| Formula | System | Functional | Remark | Result |
|---|---|---|---|---|
| otherwise H-terminated Si(001)-2×1 | band of the bend of OH bonded to Ge (one mode per cell) at the reacting site after the step H2O(g) → OH* + H* (at the two atoms of one dimer (bare Ge and bare Ge)), cell area 2.4 nm² | DFT (PBEsol) | not checked against measurements; the product may have lower forms | absolute IR intensity A per cell (E-field perpendicular to the surface) 34 km/mol |
| Ta(HBr)(NH) adsorbed on N-terminated ε-TaN(10-11) | - | rev-vdW-DF2 | - | N–H bond distance in the adsorbate 1.03 Å |
| isolated neutral Na–Ni atom pair | head-on impact, CM-frame energies, lowest electronic state obtained | scalar-relativistic LDA | not checked against measurements | classical turning point at 1000 eV 0.4203 Å; classical turning point at 3000 eV 0.2772 Å |
| polar o-Hf0.5Zr0.5O2 with 6.25% of the cations replaced by Er and 1.56% of the O sites left vacant as compensation | zero stress, one Hf15Zr15Er2O63 SQS supercell, best unconstrained minimum-energy path found for switching 32 f.u. | r2SCAN meta-GGA | not checked against measurements | ferroelectric switching energy barrier 41.2 meV per formula unit |
| amorphous H12Si108 (a-Si:H, 10 at.% H) | reaction Si-Si + H2 → Si-H + H-Si of one molecule with one Si-Si bond, one typical bond, r = 2.33 Å, CN = 4 for the attacked Si and 4 for the leaving Si, all neighbors Si, leaving-atom angles to the bond 89°/111°/134° | r2SCAN+rVV10 | not checked against measurements; a learned potential made the glass; some cells of the glass have a lower form | energy of the pre-reaction complex relative to the gas-phase molecule and the bare glass -0.13 eV |
| low quartz (SiO2) | nearest-neighbor Hf_Si–V_O pair, charge +1, spin 1/2, about C1 symmetry, nucleus: Si with 3 O at 1.58 to 1.59 Å, with the most spin | DD-PBE0 on HSE06 geometries | this charge is never the stable one; the isotropic part lacks core polarization | A_iso(²⁹Si) -344 MHz; A_dip(²⁹Si) (A∥ = A_iso + 2A_dip) -31.6 MHz |
| amorphous InGaZnO_x (In/Ga/Zn molar ratio 3/1/2) | O atom (bonded to 1 Ga and 2 Zn at 1.86 to 1.94 Å), pristine structure from quench run 5 | LAK on r2SCAN geometries | such values missed their lab check; a learned potential made the glass | ¹⁷O quadrupole coupling C_Q (eQV_zz/h) 4.67 MHz |
| proton bound to oxygen at the 180-degree domain wall on (100) in polar orthorhombic (Pca21) HfO2 | tetragonal mode preserved across the wall, polar layers in registry, charge state +1, defect at (0.25, 0.75, 0.25) in the nonpolar parent cell, 3-fold coordinated O site, one defect per 51 Å² of wall | LDA on r2SCAN+rVV10 geometries | not checked against measurements; the fixed cell favours places midway through a step; uncorrected for its images' field, which can attract the wall | trapping energy of the defect at the domain wall, positive if attractive 0.016 eV |